Computed values

r²SCAN with semicore states run on low-density a-InGaZnO₄ model with ρ = 5.53 g·cm⁻³, In atom (bonded to 5 O at 2.04 to 2.29 Å), melt-quench model no. 2, without defects (remark: such values missed their lab check, which had only other elements; a learned potential made the glass) finished: ¹¹⁵In quadrupole coupling C_Q (eQV_zz/h) = 409 MHz